OH-terminated amorphous HfO₂ (6.7 OH nm⁻²), reaction Hf(NEtMe)4 → HfC12H32N4(H)* (in which the surface's O-H bond parts, with what it took from the surface in brackets; Hf(NEtMe)4 = tetrakis(ethylmethylamido)hafnium) at a full inhibitor layer of trimethoxy(propyl)silane (bound by Si(nPr)(OMe)3 + H* → SiC5H13O2* + CH4O; 2.5 per nm²), 1.19 nm² surface unit cell, gas-phase pressure of 10 Pa / transition-state theory on optB88-vdW//r2SCAN+rVV10 (remark: not checked against measurements; an unconfirmed saddle; one patch of a glass that a learned potential made; other bonds change too; with estimated vibrations) / log k_b (base 10, backward reaction, s⁻¹) at 250 °C: 1.5